DFT results

tetragonal Sr$_2$TiZrO$_6$ (P4/mcc) was studied in PBEsol, where its volume equals 12.8 Å^3/atom.
Within MACE-MPA-0+D3(BJ) (machine-learned potential), a neutral Se self-interstitial (Se$_{i}$) in orthorhombic cesium selenide (Cs$_2$Se) (Pnma) (24-atom cell, Cs-rich) is found to have a defect formation enthalpy ΔH$_f$ of 3.20 eV.